Calculations on CsFe2O4 (space group P-1) with r2SCAN+U (remark: the magnetic order is undecided) yield a net magnetic moment of 0.00 μB/atom.
With r2SCAN+U, we obtain for Li2FeGeO4 (space group Cm) a net magnetic moment of 0.00 μB/atom.